DFT results

We ran HSE06 on the neutral Al_Sb defect (site 4 of 4) in trigonal Al3GaSb4 (space group P3m1) (32-atom simulation cell, with respect to the elemental phases) (remark: doubtful: it includes the strain energy of another functional's geometry) and found that its defect formation energy is 2.8 eV.
When the Pb_Na defect (site 2 of 2) in orthorhombic LiNa3I4 (space group Cmmm) (sublattice concentration 1/12) is calculated with LDA, the net spin moment of the cell is 1 μB and the largest spin moment on one atom is 0.640 μB.